DFT results

## orthorhombic AuCs2Cl (Cmcm)
r2SCAN+rVV10 results
calculated Eg: 0.83 eV

## Zr3Rh9Sn3Si2 (P-62m)
DFT-r2SCAN results
calculated Eg: 0.00 eV

## rhombohedral CoSbS2 (R-3m)
DFT-HSE06 results
calculated Eg: 0.00 eV

## orthorhombic Co2ScCP (Cmcm)
DFT-HSE06 results
calculated Eg: 0.00 eV

## C8H8Cl2N2 (P21/c)
r2SCAN+rVV10 results
calculated Eg: 3.50 eV

## rhombohedral Ba2NBr (R3m)
r2SCAN+rVV10 results
calculated Eg: 1.58 eV

## tetragonal ReCeK2O6 (P4mm)
r2SCAN+U results
calculated Eg: 0.11 eV

## monoclinic ordered Rb0.5K1.5PaSe3 (C2/m)
DFT-HSE06 results
calculated Eg: 2.20 eV

## monoclinic MgBa2As2 (P2_1/c)
r2SCAN+rVV10 results
calculated Eg: 1.71 eV

## AgAuS (P21/m)
DFT-HSE06 results
calculated Eg: 0.85 eV

## ZnGaCl4 (P-1)
DFT-HSE06 results
calculated Eg: 4.24 eV

## orthorhombic CdPb3Cl8 (C222)
DFT-HSE06 results
calculated Eg: 3.61 eV